First-principles data

[optB88-vdW] tetragonal indium(001) (I4/mmm, tetragonal), 4.6-Å-thick slab: vacuum work function = 3.75 eV [expt.: In (tetragonal, I4/mmm): work function 4.12 eV]
[PBE] half-Heusler LiInSn (F-43m), (110) surface, 7.1 Å film: vacuum work function = 3.90 eV
[PBE+rVV10L] trigonal FeNiTe₂(11-20) (P-3m1, trigonal), 5.8-Å-thick slab (remark: doubtful): vacuum work function = 4.61 eV
[LDA] cubic LaIn₃(111) (Pm-3m, cubic), 10.9-Å-thick slab: vacuum work function = 3.81 eV
[PBE] B2 ruthenium aluminide(110), 8.5-Å-thick slab: vacuum work function = 4.70 eV
[PBEsol] orthorhombic tantalum hemicarbide(001) (Pbcn, orthorhombic), 10.7-Å-thick slab: vacuum work function = 3.62 eV
[LDA] orthorhombic ordered W₀.₅Mo₀.₅N(110) (Pmm2, orthorhombic), 5.0-Å-thick slab: vacuum work function = 3.79 eV
[LDA] CaF2-type cobalt disilicide(111), 12.3-Å-thick slab: vacuum work function = 5.14 eV [expt.: CoSi2 (Fm-3m): work function 4.55 eV (polycrystal)]
[PW91] β-tungsten disilicide(0001), 6.6-Å-thick slab: vacuum work function = 4.35 eV [expt.: WSi2 (I4/mmm): work function 4.7 eV (300 K)]
[PBEsol] cubic TaOs₂Al(110) (Fm-3m, cubic), 6.5-Å-thick slab: vacuum work function = 4.85 eV
[r2SCAN+rVV10] rhombohedral indium(III) telluride (R-3m, rhombohedral), two-dimensional crystal, 1-layer slab: vacuum work function = 5.61 eV
[PBEsol] trigonal ordered Ge₁.₅Si₁.₅C(11-20) (P3m1, trigonal), 6.7-Å-thick slab: vacuum work function = 4.43 eV